Calculated properties

compound & space group & case & method & remark & result \\
\hline
NH3(ads) → NH2(ads) + H(ads) on the Ru(10-11) surface & - & - & RPBE//rev-vdW-DF2 & not checked against measurements & reaction energy with each species adsorbed separately -0.27 eV \\
O at the coincidence interface of Mo(110) with O-terminated α-quartz SiO2(0001) & - & area per solute 1.19 nm², supercell with 17:6 surface cells, rotation angle 4.7°, in-plane strains in SiO2 of -0.9% and -4.3% & r2SCAN meta-GGA & not checked against measurements; an idealized interface, with no sites tried inside the SiO2; the partner has distorted; the conductor would break within itself first; the fracture surfaces are metastable; the bare oxygen-rich face may have a lower form & surface segregation energy of an interstitial solute from bulk Mo onto the Mo fracture surface (< 0 when bound) -4.71 eV \\
InGaZnO4 in the amorphous phase & - & O atom (neighbours Ga at 1.93 Å (which has 5 O), Zn at 2.15 Å (4 O), In at 2.23 Å (6 O), In at 2.23 Å (4 O); 2.47 Å from the defect) at an O vacancy (charge +2; the missing O was bonded to 1 In, 1 Ga and 1 Zn; nearest metals Ga at 2.1 Å, Zn at 2.1 Å, In at 2.5 Å, Ga at 3.0 Å and Zn at 3.4 Å), convolved with a 1 eV broadening function, energies calibrated on the observed peak of ZnO & r²SCAN with half a core hole & not checked against measurements; a learned potential made the glass & peak absorption cross section at the oxygen K edge (1st peak out of 4) 1.12 Mb; X-ray absorption cross-section σ at the 2nd of 4 O K-edge peaks 1.29 Mb; σ_abs at the 3rd of 4 O K-edge peaks 0.73 Mb; O K-edge absorption cross section at the 4th of 4 peaks 0.55 Mb \\
fcc Ir(111) / L10 TiAl(101) junction & - & from bottom to top, 4:2 cell coincidence, strain no more than 2.5%, close-packed rows aligned & DFT (PBEsol) & the same calculation in r2SCAN missed its lab check; an idealized interface & work of adhesion between lower iridium and upper TiAl 5.78 J m-2 \\
gas-phase electron-impact dissociative ionization e + O2CH → CO2⁺ + H + 2e & - & parent molecule: the neutral radical of the formato ligand & ωB97M-V//ωB97X-D3(BJ) & not checked against measurements & 0 K thermochemical threshold energy 13.13 eV \\
β-Si3N4(0001) with 6.0 OH and 6.0 NH per nm², carrying the product of O-H* + Ru(EtCp)2 → O-Ru(EtCp)* + EtCpH & - & H2 adsorbed, 1.50 nm² cell & HSE06-D3(BJ)//r²SCAN+rVV10 & not checked against measurements; includes a rearrangement of the surface; the slab has a lower form & molecular adsorption energy, E(surface + molecule) − E(surface) − E(molecule) -0.47 eV \\
ordered Hf0.5Zr0.5O2 & #7 & aluminum-for-hafnium substitution complexed with a nitrogen-for-oxygen substitution (Al(Hf)–N(O)), ordered alloy, lowest-energy configuration for each charge state & DD-r²SCAN & the pair may not be bound; not checked against measurements & relaxation volume for q = -2, EF at the VBM 0.6 Å³; relaxation volume for q = -2, EF at the CBM -3.7 Å³; strain derivative of the defect formation energy, dE_f/dε, for biaxial tension in the (001) plane, q = -2, EF at the VBM 42 meV/%; linear coefficient of E_f(ε) for uniaxial stress in the [100] direction, ε > 0 in tension, charge state -2, εF at the VBM 48 meV/% \\
the first transition state in the aqueous cleavage of the Si-N bond of Si(CH2SiH3)(OH)2-NHSiH3 (a cluster model of SiCN) by OH⁻ & - & 3 further explicit waters, etchant at 1 mol/L, associative path; at this point: Si-O forms & B3LYP-D4/C-PCM & - & Si–N distance to the leaving group 1.725 Å; magnitude of the imaginary vibrational frequency 151 cm-1; d(Si–O) of the forming bond 2.430 Å; ∠(incoming group···central atom–leaving group) 80 deg \\
Sn-substituted Hf0.5Zr0.5O2 with the tetragonal P42/nmc structure and an Sn cation fraction of 12.5% & - & unstressed, disorder represented by a single Hf14Zr14Sn4O64 quasirandom cell & DFT (PBEsol) & not checked against measurements & ε∞ (mean) 5.29 \\
Ce-substituted HfO2 with the tetragonal P42/nmc structure and an Ce cation fraction of 3.12% & - & unstressed, disorder represented by a single Hf31CeO64 quasirandom cell & r²SCAN+rVV10 & - & short lattice constant of the pseudocubic cell 5.058 Å; second-longest pseudocubic lattice parameter 5.058 Å; largest of the three pseudocubic cell lengths 5.186 Å \\
zinc-blende InP & F-43m & Sb on In's site, charge +1, 1 unpaired electron & r2SCAN meta-GGA & - & Sb displacement from the ideal lattice site 0.01 Å \\
Mo((CH3)3CN)2(N(CH3)2)2 adsorbed on Si-terminated Mo5Si3(110) & - & - & detailed balance with unit sticking on r²SCAN+rVV10//rev-vdW-DF2 & the same calculation in rev-vdW-DF2 missed its lab check on binding energies; some starts fell apart, so it may be short-lived & log10 k_des(200 °C) in s⁻¹ -3.8; log10 k_des(300 °C) in s⁻¹ 0.8; log10 k_des(400 °C) in s⁻¹ 4.0 \\
F_O defect in a-In-Ga-Zn-O with a cation ratio of In:Ga:Zn = 3:1:1 & - & O site whose first shell was Zn (1.96, 2.06, 2.14 Å) and In (2.08 Å), electron chemical potential at the CBM, atomic chemical potentials set by ½F2 and ½O2 & HSE06 (relaxed in HSE06) & a learned potential made the glass; not checked against measurements; one site in one model; the ion has left its site, so it's more like an interstitial near a neutral vacancy & defect formation energy, q = -1 0.09 eV \\
Mo(110) with 3.6 Cl per nm² on its terrace & - & etch step *MoOCl + *Cl → MoOCl2(g) (the Mo is an adatom, and takes Cl from the terrace), 1.12 nm² cell & rev-vdW-DF2//r²SCAN+rVV10 & not checked against measurements & ΔEr to the lowest-energy adsorbed product found 0.40 eV \\
H-terminated Si(100)-(2×1), one H per dimer atom & - & etch step (*Ge)2(*SiH)SiH + HCl(g) → (*Ge)2SiHCl + *SiH2 (HCl breaking the Si-Si dimer bond; Ge in place of two of the site's Si neighbours), 1.18 nm² supercell & r²SCAN+rVV10 & - & Si-Cl separation at the saddle point (bond formed in the reaction) 3.13 Å; Si-H separation at the saddle point (bond formed in the reaction) 1.71 Å; r(Cl-H) at the TS, bond broken 1.92 Å; Si-Si distance at the transition state, a bond that the reaction breaks 2.90 Å; lower-bound estimate of the imaginary harmonic frequency at the transition state 589 cm-1 \\
two-atom system of uncharged Ca and Au in free space & - & pair energy minus the sum of the isolated-atom energies, lowest state found & scalar-relativistic PBE0 & not checked against measurements & interaction energy ΔE_int at 1.3 Å 41.71 eV; interaction energy ΔE_int at 1.4 Å 26.99 eV; interaction energy ΔE_int at 1.5 Å 17.42 eV; interaction energy ΔE_int at 1.6 Å 10.92 eV; interaction energy ΔE_int at 1.8 Å 3.625 eV; interaction energy ΔE_int at 2 Å 0.186 eV \\
CH2C* + O* -> CHC* + OH* on Rh (211) & - & - & rev-vdW-DF2 & this method missed its lab check & ΔE‡ from the separately adsorbed reactants 1.19 eV \\
4-layer stack of InSe in AbbA BccB AbbA BccB stacking & - & site order: bottom to top, uppercase = anion & r²SCAN+rVV10 & not checked against measurements & CBM weight on layer 1 from the bottom 20 %; CBM weight on layer 2 from the bottom 31 %; CBM weight on layer 3 from the bottom 29 %; CBM weight on layer 4 from the bottom 20 % \\
ZrN & Fm-3m & dissolved Ni, rich limits set by the pure elements or spontaneous vacancies, ignoring other compounds & r2SCAN meta-GGA & not checked against measurements & Zr-rich equilibrium activation enthalpy of interstitial diffusion, with its most stable site as the zero of energy 4.91 eV; N-rich equilibrium activation enthalpy of interstitial diffusion, with its most stable site as the zero of energy 5.19 eV \\
hydroxylated anatase TiO2(001) with 4.7 terminal OH/nm² & - & reaction O-H* + ZnEt2 → O-ZnEt* + C2H6 (first ligand exchange), 1.28 nm² supercell & HSE06-D3(BJ)//r²SCAN+rVV10 & not checked against measurements & adsorption energy before reaction (negative if bound) -0.76 eV; E_rxn (separated products vs. separated reactants) -1.82 eV; energy change from separated reactants to products still adsorbed on the surface -2.06 eV; desorption energy E_des (gaseous product) 0.24 eV \\
breakdown of CCCHCO already adsorbed on tungsten (110) into CHCO* and C2* & - & - & harmonic transition-state theory on r²SCAN+rVV10//rev-vdW-DF2 & the same calculation in rev-vdW-DF2 missed its lab check on barriers & base-10 logarithm of the forward reaction rate constant in s⁻¹ at 200 °C 5.7; base-10 logarithm of the forward reaction rate constant in s⁻¹ at 300 °C 7.1; base-10 logarithm of the forward reaction rate constant in s⁻¹ at 400 °C 8.0; log10 kb (s⁻¹ per site, unit coverages) at 300 °C -3.3 \\
NF + H⁻ channel of DEA to gaseous NHF & - & - & PBE0-D3(BJ)//ωB97X-D3(BJ) & not checked against measurements & 0 K thermochemical threshold energy 2.50 eV \\
Ta2O5 glass & - & reaction Ta-O + H2O → Ta-OH + H-O of one molecule with one Ta-O bond, attack on Ta bonded to 6 O, cleaving one typical 2.05 Å bond to O that links 3 Ta, at 108° and 124° to that bond & transition-state theory on r²SCAN+rVV10 & not checked against measurements; a learned potential made the glass; other bonds change too; rough, as the saddle's unstable mode wasn't resolved; the attacked bond doesn't fully break; a higher saddle may lie on the way; no tunnelling or back reaction & log10 of the pre-exponential factor in s⁻¹ at 25 °C, including the zero-point contribution 13.6; log10 of the pre-exponential factor in s⁻¹ at 400 °C, including the zero-point contribution 13.2; log10 of the pre-exponential factor in s⁻¹ at 900 °C, including the zero-point contribution 13.0 \\
monoclinic zirconium dioxide & #14 & rhenium-for-zirconium substitution (Re(Zr)), μ_tot(q = -3) = 0 μB, μ_tot(q = -4) = 1 μB, q = -3 in a metastable atomic configuration & DD-r²SCAN & one charge is never the lowest (negative U); a lower electronic state was found; such values missed their lab check & reorganisation energy λ for q = -3, starting at the q = -4 equilibrium geometry 1.00 eV; SHR in charge state -3, from the geometry of charge state -4 26; effective mode energy in charge state -3, one-dimensional -3/-4 configuration coordinate 32 meV; reorganisation energy λ for q = -4, starting at the q = -3 equilibrium geometry 1.02 eV; SHR in charge state -4, from the geometry of charge state -3 26; effective mode energy in charge state -4, one-dimensional -3/-4 configuration coordinate 32 meV \\